DFT results

thallium(I) nitrate in R3m | MACE-MPA-0 (machine-learned potential) (remark: doubtful: it relaxed to a cell whose proportions differ from the given one's by over 8%) | elastic stiffness coefficient c44: 5.21 GPa | isotropic Poisson ratio (VRH): 0.365 | polycrystalline longitudinal sound velocity: 2.432 km/s | S-wave velocity of the polycrystalline material: 1.122 km/s | Debye temperature from elastic constants: 141.0 K
Na2LiTaS4 in P-42m | TM | calculated lowest direct band-gap energy E_dir: 3.393 eV
CsZn4BiAs2 in P4/mmm | DFT (LDA) | lowest optical-branch frequency at the BZ center (negative for an imaginary mode): -51.12 cm-1
AlB3P4 in Cm, +0.8% biaxial strain in the (010) plane | DFT (r2SCAN) | E(ε) − E(0): 1.829 meV/atom | mean in-plane normal stress in the tension-positive convention: 2.772 GPa